Computed values

Compound	Case	Theory	Remark	Relative energy of the transition state (zero: separated neutral dangling bond and NH3 gas molecule) [eV]
Si(110) surface covered with SiO2	Si dangling bond (backed by three Si, a centre of the Pb family) near the interface, 0.9 Å into the Si from interface 1, total charge 0, reaction: Si• + NH3 → Si-NH2 + H	HISS	one path at one site in one model; the bonds that change differ from those named; the released atom ends up bonded, not free; not checked against measurements	1.07
threefold-coordinated Ge atom bonded to three Si atoms near the interface of strain-relaxed Si0.75Ge0.25(001) with SiO2	0.5 Å into the Si0.75Ge0.25 from interface 2, total charge 0, reaction: Ge• + NH3 → Ge-NH2 + H	RPBE	one path at one site in one model; the bonds that change differ from those named; the released atom ends up bonded, not free; not checked against measurements	2.15
an As dangling bond (backed by two Ga and one In) near the interface of Al2O3 on In0.5Ga0.5As(110)	1.0 Å into the In0.5Ga0.5As from interface 1, the upper (110) face of In0.5Ga0.5As against Al2O3, total charge 0, reaction: As• + NH3 → As-NH2 + H	r2SCAN meta-GGA	one path at one site in one model; the released atom ends up bonded, not free; an end point may not be fully relaxed; more than one step, with one saddle converged; not checked against measurements	1.92